Calculations on the Ru-Ni-Pd-Al compound Ru4NiPdAl4 in Amm2, no. 38 with PET-OMat-S (machine-learned potential) (remark: doubtful: the cell and its end members may not have kept one structure) yield a mixing energy relative to Ru2NiAl2 and Ru2PdAl2 in the I4mm structure of 18.98 meV per atom.